Computed values

When Bi1 Li2 Rb1 (R-3m) is calculated with DFT-PBEsol (remark: doubtful: the gap is so narrow that the bands may be crossed or inverted), the calculated energy band gap is 0.13 eV.